Computed values

- ScNbVMo (Pm): vdW-DF-cx calculated VBM–CBM gap 0.00 eV
- Ni3In2S2 (R-3m): DFT-PBE volume 16.8 Å³/atom